First-principles data

* RhIrP6 [No. 12]: r2SCAN mean Bader charge (Rh) 0.02 e, mean Bader charge (Ir) -0.08 e, mean Bader charge (P) 0.01 e
* CdHf(PO4)2 [No. 12]: r2SCAN nearest neighbours (P–O) 1.50 Å, nearest neighbours (Hf–O) 2.02 Å, nearest neighbours (Cd–O) 2.15 Å
* Y3Cu4Sn4 [No. 71]: r2SCAN formation energy -0.57 eV per atom
* HgMn3O7 [No. 148]: r²SCAN+U nearest neighbours (Mn–O) 1.84 Å, nearest neighbours (Hg–O) 2.13 Å
* CoPt(NH3)4(C2O4)2·4H2O [No. 23]: r²SCAN+U+rVV10 hole mass (along b) 15 m_e, hole mass (along a) 37 m_e
* Ca4GeS5 [No. 79]: r²SCAN shifted to the HSE06 gap refractive index at 589 nm (across c) 2.54, refractive index at 589 nm (along c) 2.57
* YbRuRhGe2 [No. 119]: r2SCAN field gradient Vzz (Ge) 5.77 ×10²¹ V/m², field gradient's asymmetry (Ge) 0.75, quadrupole coupling size (Ge) 27.3 MHz, highest NQR line (Ge) 4.34 MHz
* Au6GaGe [No. 2]: r2SCAN nearest neighbours (Au–Ga) 2.56 Å, nearest neighbours (Au–Ge) 2.57 Å
* Bi(SO4)F [No. 12]: r²SCAN shifted to the HSE06 gap onset of direct absorption at 1 per μm 5.70 eV, calculated onset above band gap 0.03 eV, onset of direct absorption at 10 per μm 6.16 eV, direct absorption at 589 nm 0.00 per μm, efficiency of an ideal solar cell 0.5 μm thick by direct absorption 0.0 %
* Mn(H2PO4)2·2H2O [P21/c]: r²SCAN+U+rVV10 bulk modulus 48 GPa
* ScNbNi2Sn2 [R3m]: HSE06 calculated band gap 0.64 eV
* ScZr3C2Te2 [No. 156]: r2SCAN interband ε2 (3 eV) 9.7, interband ε2 (5 eV) 10
* U3Fe2C5 [No. 139]: r2SCAN states at Fermi level with spin-orbit coupling 0.94 per eV per atom
* Sc5Rh6In [No. 65]: r2SCAN electrons per atom (filled shells, Sc 3d) 1.8, band centre from the Fermi level (filled shells, Sc 3d) -2.73 eV, electrons per atom (filled shells, Rh 4d) 8.4, band centre from the Fermi level (filled shells, Rh 4d) -2.86 eV, electrons per atom (filled shells, In 5s) 1.1, band centre from the Fermi level (filled shells, In 5s) -6.77 eV
* Ca4Si3O9(OH)2 [Ama2]: r2SCAN calculated least direct gap 5.52 eV
* Sr5Ca7 [No. 25]: r2SCAN elastic constant (C11) 26.6 GPa, elastic constant (C12) 3.1 GPa, elastic constant (C13) 12.5 GPa, elastic constant (C22) 28.7 GPa, elastic constant (C23) 13.6 GPa, elastic constant (C33) 17.5 GPa